Computed values

formula & system & theory & remark & result \\
\hline
amorphous In-Zn mixed oxide with a molar In-to-Zn ratio of 1:5 & Zn atom (bonded to 4 O; 2.49 Å from the defect) at interstitial H (charge -1; as a hydroxyl; nearest metals Zn at 2.4 Å, Zn at 2.5 Å, Zn at 2.7 Å, Zn at 2.8 Å and Zn at 2.8 Å) & r2SCAN & not checked against measurements; a learned potential made the glass; it may ionize in a larger cell; metals trap two of the electrons, and in HSE06 such forms are almost never as stable as charge +1; without the cell's charged background, about 0.2 eV higher per unit of positive charge; with the core hole its sign may differ & initial-state chemical shift of the Zn 1s binding energy from its mean in the defect-free film -0.12 eV; defect-induced initial-state shift in the Zn 1s binding energy of the same atom -0.14 eV \\
amorphous In-Ga-Zn oxide (In:Ga:Zn = 1:3:2) & Zn atom (bonded to 4 O; 2.97 Å from the defect) at an O vacancy holding one H (charge +1; as H on metal; the missing O was bonded to 1 Ga and 3 Zn; nearest metals Zn at 1.9 Å, Zn at 1.9 Å, Ga at 2.4 Å, Zn at 3.0 Å and Ga at 3.4 Å) & r2SCAN & not checked against measurements; a learned potential made the glass; without the cell's charged background, about 0.2 eV higher per unit of positive charge; with the core hole its sign may differ & initial-state chemical shift of the Zn 1s binding energy from its mean in the defect-free film 0.06 eV; defect-induced initial-state shift in the Zn 1s binding energy of the same atom 0.08 eV \\
amorphous Ga-Zn oxide (Ga:Zn = 1:5) & Zn atom (bonded to 4 O; 3.15 Å from the defect) at an O vacancy holding one H (charge +1; as H on metal; the missing O was bonded to 5 Zn; nearest metals Zn at 2.1 Å, Zn at 2.1 Å, Zn at 2.4 Å, Zn at 2.4 Å and Zn at 2.8 Å) & r2SCAN & not checked against measurements; a learned potential made the glass; without the cell's charged background, about 0.2 eV higher per unit of positive charge; with the core hole its sign may differ & initial-state chemical shift of the Zn 1s binding energy from its mean in the defect-free film 0.35 eV; defect-induced initial-state shift in the Zn 1s binding energy of the same atom 0.10 eV \\
amorphous Ga-Zn mixed oxide with a molar Ga-to-Zn ratio of 1:2 & Zn atom (bonded to 4 O; 3.18 Å from the defect) at an O vacancy (charge 0; the missing O was bonded to 2 Ga and 1 Zn; nearest metals Zn at 1.5 Å, Ga at 1.9 Å, Ga at 2.4 Å, Zn at 3.2 Å and Zn at 3.4 Å) & r2SCAN & not checked against measurements; a learned potential made the glass; with the core hole its sign may differ & initial-state chemical shift of the Zn 1s binding energy from its mean in the defect-free film 0.10 eV; defect-induced initial-state shift in the Zn 1s binding energy of the same atom 0.23 eV \\
a-In–Ga–Zn–O with cation ratio In:Ga:Zn = 5:1:6 & Zn atom (bonded to 4 O; 2.79 Å from the defect) at an O vacancy with one H 2.7 Å away (charge -1; as H on metal; the missing O was bonded to 2 In and 2 Zn; the metals nearest to the vacant site are In at 1.7 Å, Zn at 1.9 Å, In at 2.0 Å, Zn at 2.7 Å and Ga at 3.6 Å) & r2SCAN & not checked against measurements; a learned potential made the glass; it may ionize in a larger cell; metals trap two of the electrons, and in HSE06 such forms are almost never as stable as charge +1; without the cell's charged background, about 0.2 eV higher per unit of positive charge; with the core hole its sign may differ & initial-state chemical shift of the Zn 1s binding energy from its mean in the defect-free film 0.13 eV; defect-induced initial-state shift in the Zn 1s binding energy of the same atom -0.06 eV \\
amorphous In-Zn mixed oxide with a molar In-to-Zn ratio of 1:1 & Zn atom (neighbours O at 1.91, 1.95 and 1.99 Å; H at 1.64 Å; nearest metal Zn at 2.62 Å; 1.64 Å from the defect) at interstitial H (charge -1; as H on metal; nearest metals Zn at 1.6 Å, Zn at 1.7 Å, In at 3.3 Å, Zn at 3.5 Å and In at 3.6 Å) & r2SCAN & not checked against measurements; a learned potential made the glass; usually not the lowest form at this charge; without the cell's charged background, about 0.2 eV higher per unit of positive charge; with the core hole its sign may differ & initial-state chemical shift of the Zn 1s binding energy from its mean in the defect-free film -0.04 eV; defect-induced initial-state shift in the Zn 1s binding energy of the same atom 0.26 eV \\
amorphous In-Zn oxide (In:Zn = 1:3) & Zn atom (bonded to 4 O; 3.75 Å from the defect) at an O vacancy (charge +2; the missing O was bonded to 4 Zn; nearest metals Zn at 1.5 Å, Zn at 1.9 Å, Zn at 2.8 Å, Zn at 2.9 Å and Zn at 3.0 Å) & r2SCAN & not checked against measurements; a learned potential made the glass; includes a lasting rearrangement of the glass; without the cell's charged background, about 0.2 eV higher per unit of positive charge; with the core hole its sign may differ & initial-state chemical shift of the Zn 1s binding energy from its mean in the defect-free film -0.20 eV; defect-induced initial-state shift in the Zn 1s binding energy of the same atom 0.21 eV \\
amorphous In-Ga-Zn oxide (In:Ga:Zn = 1:4:1) & Zn atom (bonded to 5 O; 3.51 Å from the defect) at an O vacancy holding one H (charge -1; as H on metal; the missing O was bonded to 2 Ga and 1 Zn; nearest metals Ga at 1.5 Å, Ga at 1.5 Å, Zn at 2.1 Å, Zn at 3.5 Å and Zn at 3.6 Å) & r2SCAN & not checked against measurements; a learned potential made the glass; metals trap two of the electrons, and in HSE06 such forms are almost never as stable as charge +1; without the cell's charged background, about 0.2 eV higher per unit of positive charge; with the core hole its sign may differ & initial-state chemical shift of the Zn 1s binding energy from its mean in the defect-free film 0.10 eV; defect-induced initial-state shift in the Zn 1s binding energy of the same atom -0.09 eV \\
amorphous In-Zn mixed oxide with a molar In-to-Zn ratio of 1:2 & Zn atom (neighbours O at 1.94, 1.95, 2.01, 2.35 and 2.41 Å; nearest metal Zn at 3.00 Å; 2.47 Å from the defect) at interstitial H (charge +1; as a hydroxyl; nearest metals Zn at 2.4 Å, Zn at 2.5 Å, Zn at 2.5 Å, In at 2.6 Å and Zn at 2.6 Å) & r2SCAN & not checked against measurements; a learned potential made the glass; without the cell's charged background, about 0.2 eV higher per unit of positive charge; with the core hole its sign may differ & initial-state chemical shift of the Zn 1s binding energy from its mean in the defect-free film 0.01 eV; defect-induced initial-state shift in the Zn 1s binding energy of the same atom 0.25 eV \\
a-In–Ga–Zn–O with cation ratio In:Ga:Zn = 1:1:2 & Zn atom (bonded to 4 O; 3.82 Å from the defect) at an O vacancy (charge +2; the missing O was bonded to 1 In and 2 Ga; nearest metals Ga at 1.8 Å, In at 2.4 Å, Ga at 2.7 Å, Ga at 3.2 Å and In at 3.6 Å) & r2SCAN & not checked against measurements; a learned potential made the glass; without the cell's charged background, about 0.2 eV higher per unit of positive charge; with the core hole its sign may differ & initial-state chemical shift of the Zn 1s binding energy from its mean in the defect-free film -0.36 eV; defect-induced initial-state shift in the Zn 1s binding energy of the same atom -0.07 eV \\
amorphous In-Ga-Zn oxide (In:Ga:Zn = 5:1:3) & Zn atom (bonded to 4 O and 1 H; to 4 O without the defect; 1.77 Å from the defect) at an O vacancy holding one H (charge -1; as H on metal; the missing O was bonded to 2 In and 2 Zn; nearest metals Zn at 1.7 Å, Zn at 2.0 Å, In at 2.3 Å, In at 2.4 Å and Ga at 3.5 Å) & r2SCAN & not checked against measurements; a learned potential made the glass; it may ionize in a larger cell; metals trap two of the electrons, and in HSE06 such forms are almost never as stable as charge +1; without the cell's charged background, about 0.2 eV higher per unit of positive charge; with the core hole its sign may differ & initial-state chemical shift of the Zn 1s binding energy from its mean in the defect-free film 0.63 eV; defect-induced initial-state shift in the Zn 1s binding energy of the same atom 0.42 eV \\
amorphous In-Ga-Zn oxide (In:Ga:Zn = 2:1:3) & Zn atom (bonded to 4 O; 3.08 Å from the defect) at an O vacancy holding one H (charge -1; as H on metal; the missing O was bonded to 2 In and 2 Zn; nearest metals Zn at 1.5 Å, In at 1.7 Å, Zn at 2.1 Å, In at 2.5 Å and In at 3.5 Å) & r2SCAN & not checked against measurements; a learned potential made the glass; it may ionize in a larger cell; metals trap two of the electrons, and in HSE06 such forms are almost never as stable as charge +1; without the cell's charged background, about 0.2 eV higher per unit of positive charge; with the core hole its sign may differ & initial-state chemical shift of the Zn 1s binding energy from its mean in the defect-free film 0.07 eV; defect-induced initial-state shift in the Zn 1s binding energy of the same atom 0.00 eV \\
amorphous Ga-Zn mixed oxide with a molar Ga-to-Zn ratio of 2:1 & Zn atom (with a share of the trapped electrons; neighbours O at 1.95, 1.98 and 2.06 Å; nearest metal Ga at 2.31 Å; 2.45 Å from the defect) at interstitial H (charge -1; as a hydroxyl; nearest metals Zn at 2.2 Å, Zn at 2.5 Å, Ga at 2.5 Å, Ga at 2.7 Å and Ga at 2.7 Å) & r2SCAN & not checked against measurements; a learned potential made the glass; the structure isn't a minimum in HSE06; metals trap two of the electrons; includes a lasting rearrangement of the glass; without the cell's charged background, about 0.2 eV higher per unit of positive charge; with the core hole its sign may differ & initial-state chemical shift of the Zn 1s binding energy from its mean in the defect-free film 0.19 eV; defect-induced initial-state shift in the Zn 1s binding energy of the same atom 0.15 eV \\
amorphous InGaZnO4 (cooled at 3 K/ps) & Zn atom (bonded to 4 O; 3.60 Å from the defect) at an O vacancy (charge +2; the missing O was bonded to 3 Ga; nearest metals Ga at 1.6 Å, Ga at 2.1 Å, Ga at 2.7 Å, Ga at 2.7 Å and In at 3.2 Å) & r2SCAN & not checked against measurements; a learned potential made the glass; includes a lasting rearrangement of the glass; without the cell's charged background, about 0.2 eV higher per unit of positive charge; with the core hole its sign may differ & initial-state chemical shift of the Zn 1s binding energy from its mean in the defect-free film -0.73 eV; defect-induced initial-state shift in the Zn 1s binding energy of the same atom -0.14 eV \\
a-In–Ga–Zn–O with cation ratio In:Ga:Zn = 2:3:1 & Zn atom (bonded to 4 O; 2.50 Å from the defect) at interstitial H (charge -1; as a hydroxyl; nearest metals Zn at 2.4 Å, Zn at 2.5 Å, In at 2.6 Å, Ga at 2.9 Å and Ga at 3.3 Å) & r2SCAN & not checked against measurements; a learned potential made the glass; metals trap two of the electrons, and in HSE06 such forms are almost never as stable as charge +1; includes a lasting rearrangement of the glass; without the cell's charged background, about 0.2 eV higher per unit of positive charge; with the core hole its sign may differ & initial-state chemical shift of the Zn 1s binding energy from its mean in the defect-free film -0.03 eV; defect-induced initial-state shift in the Zn 1s binding energy of the same atom -0.11 eV \\
a-In–Ga–Zn–O with cation ratio In:Ga:Zn = 1:3:6 & Zn atom (bonded to 4 O; 3.68 Å from the defect) at interstitial H (charge -1; as a hydroxyl; nearest metals Zn at 2.6 Å, Zn at 2.6 Å, Zn at 2.6 Å, Ga at 2.6 Å and Zn at 2.8 Å) & r2SCAN & not checked against measurements; a learned potential made the glass; it may ionize in a larger cell; metals trap two of the electrons, and in HSE06 such forms are almost never as stable as charge +1; includes a lasting rearrangement of the glass; without the cell's charged background, about 0.2 eV higher per unit of positive charge; with the core hole its sign may differ & initial-state chemical shift of the Zn 1s binding energy from its mean in the defect-free film -0.10 eV; defect-induced initial-state shift in the Zn 1s binding energy of the same atom 0.02 eV \\
a-In–Ga–Zn–O with cation ratio In:Ga:Zn = 1:1:4 & Zn atom (neighbours O at 1.90, 1.95, 2.04 and 2.09 Å; nearest metal Zn at 2.98 Å), quenched sample no. 6, free of defects & r2SCAN & not checked against measurements; a learned potential made the glass & initial-state chemical shift of the Zn 1s binding energy from its mean in the defect-free film 0.14 eV \\
amorphous Ga-Zn mixed oxide with a molar Ga-to-Zn ratio of 5:1 & Zn atom (bonded to 4 O; 3.61 Å from the defect) at interstitial H (charge -1; as H on metal; nearest metals Ga at 1.6 Å, Ga at 1.6 Å, Ga at 2.9 Å, Ga at 3.0 Å and Ga at 3.3 Å) & r2SCAN & not checked against measurements; a learned potential made the glass; usually not the lowest form at this charge; without the cell's charged background, about 0.2 eV higher per unit of positive charge; with the core hole its sign may differ & initial-state chemical shift of the Zn 1s binding energy from its mean in the defect-free film -0.28 eV; defect-induced initial-state shift in the Zn 1s binding energy of the same atom -0.20 eV \\
amorphous Ga-Zn mixed oxide with a molar Ga-to-Zn ratio of 1:1 & Zn atom (bonded to 4 O; 3.87 Å from the defect) at an O vacancy (charge 0; the missing O was bonded to 1 Ga and 3 Zn; nearest metals Zn at 1.5 Å, Zn at 1.6 Å, Zn at 1.9 Å, Ga at 1.9 Å and Zn at 3.7 Å) & r2SCAN & not checked against measurements; a learned potential made the glass; with the core hole its sign may differ & initial-state chemical shift of the Zn 1s binding energy from its mean in the defect-free film -0.27 eV; defect-induced initial-state shift in the Zn 1s binding energy of the same atom -0.05 eV \\
a-In–Ga–Zn–O with cation ratio In:Ga:Zn = 4:2:3 & Zn atom (bonded to 4 O; 3.77 Å from the defect) at an O vacancy holding one H (charge -1; as H on metal; the missing O was bonded to 1 In, 1 Ga and 2 Zn; nearest metals Ga at 1.7 Å, Zn at 1.9 Å, Zn at 1.9 Å, In at 2.6 Å and Ga at 3.2 Å) & r2SCAN & not checked against measurements; a learned potential made the glass; metals trap two of the electrons, and in HSE06 such forms are almost never as stable as charge +1; without the cell's charged background, about 0.2 eV higher per unit of positive charge; with the core hole its sign may differ & initial-state chemical shift of the Zn 1s binding energy from its mean in the defect-free film -0.07 eV; defect-induced initial-state shift in the Zn 1s binding energy of the same atom -0.01 eV \\
amorphous In-Zn oxide (In:Zn = 2:1) & Zn atom (bonded to 5 O; to 4 O without the defect; 3.02 Å from the defect) at interstitial H (charge +1; as a hydroxyl; nearest metals Zn at 2.4 Å, In at 2.6 Å, In at 2.7 Å, In at 2.7 Å and Zn at 3.0 Å) & r2SCAN & not checked against measurements; a learned potential made the glass; includes a lasting rearrangement of the glass; without the cell's charged background, about 0.2 eV higher per unit of positive charge; with the core hole its sign may differ & initial-state chemical shift of the Zn 1s binding energy from its mean in the defect-free film -0.12 eV; defect-induced initial-state shift in the Zn 1s binding energy of the same atom -0.18 eV \\
amorphous In-Zn oxide (In:Zn = 5:1) & Zn atom (bonded to 4 O; 3.99 Å from the defect) at an O vacancy holding one H (charge +1; as H on metal; the missing O was bonded to 3 In; nearest metals In at 2.0 Å, In at 2.3 Å, In at 2.3 Å, Zn at 3.0 Å and In at 3.4 Å) & r2SCAN & not checked against measurements; a learned potential made the glass; without the cell's charged background, about 0.2 eV higher per unit of positive charge; with the core hole its sign may differ & initial-state chemical shift of the Zn 1s binding energy from its mean in the defect-free film -0.27 eV; defect-induced initial-state shift in the Zn 1s binding energy of the same atom 0.18 eV \\